Computed values

Formula & Space group & Functional & Result \\
\hline
Y3NiIn5 & P-62m & r2SCAN & electrons per atom (filled shells, Y 4d) 2.1; band centre from the Fermi level (filled shells, Y 4d) -2.05 eV; electrons per atom (filled shells, Ni 3d) 8.9; band centre from the Fermi level (filled shells, Ni 3d) -1.86 eV; electrons per atom (filled shells, In 5s) 1.0; band centre from the Fermi level (filled shells, In 5s) -6.23 eV \\
triclinic C12H17Cl2NO4 & P-1, #2 & r2SCAN+rVV10 & calculated least direct gap 1.40 eV \\